First-principles data

- a-InGaZnO4 model prepared by cooling at 270 K/ps, O atom (bonded to 1 In, 1 Ga and 2 Zn; 3.85 Å from the defect) at an O vacancy holding one H (charge +1; as H on metal; the missing O was bonded to 1 In, 1 Ga and 2 Zn; nearest metals Ga at 1.9 Å, In at 2.2 Å, Zn at 2.3 Å, Zn at 2.5 Å and Zn at 3.6 Å): r²SCAN (remark: not checked against measurements; a learned potential made the glass; includes a lasting rearrangement of the glass; without the cell's charged background, about 0.2 eV higher per unit of positive charge; with the core hole its sign may differ) initial-state O 1s binding-energy shift (relative to its element's mean in the defect-free film) 0.48 eV, initial-state O 1s binding-energy shift (relative to the same atom without the defect) 0.32 eV
- non-crystalline In-Ga oxide of metal composition In:Ga = 1:1, O atom (bonded to 4 In; 2.85 Å from the defect) at an O vacancy (charge 0; the missing O was bonded to 1 In and 2 Ga; nearest metals Ga at 1.6 Å, In at 1.6 Å, Ga at 2.7 Å, Ga at 3.0 Å and In at 3.2 Å): r²SCAN (remark: not checked against measurements; a learned potential made the glass; with the core hole its sign may differ) initial-state O 1s binding-energy shift (relative to its element's mean in the defect-free film) 0.18 eV, initial-state O 1s binding-energy shift (relative to the same atom without the defect) -0.17 eV
- amorphous multicomponent oxide with In, Ga and Zn cations in a mole ratio of 2:1:1, O atom (bonded to 1 In, 1 Ga and 2 Zn; 3.28 Å from the defect) at an O vacancy (charge 0; the missing O was bonded to 1 In and 2 Ga; nearest metals In at 1.5 Å, Ga at 1.7 Å, Ga at 2.8 Å, Zn at 3.2 Å and Zn at 3.3 Å): r²SCAN (remark: not checked against measurements; a learned potential made the glass; with the core hole its sign may differ) initial-state O 1s binding-energy shift (relative to its element's mean in the defect-free film) 0.15 eV, initial-state O 1s binding-energy shift (relative to the same atom without the defect) 0.08 eV
- amorphous In-Ga-Zn oxide (In:Ga:Zn = 2:2:1), O atom (bonded to 2 In, 1 Ga and 1 Zn; 2.52 Å from the defect) at interstitial H (charge -1; as H on metal; nearest metals In at 1.8 Å, In at 1.9 Å, Ga at 2.7 Å, Ga at 3.2 Å and In at 3.4 Å): r²SCAN (remark: not checked against measurements; a learned potential made the glass; usually not the lowest form at this charge; without the cell's charged background, about 0.2 eV higher per unit of positive charge; with the core hole its sign may differ) initial-state O 1s binding-energy shift (relative to its element's mean in the defect-free film) -0.21 eV, initial-state O 1s binding-energy shift (relative to the same atom without the defect) -0.23 eV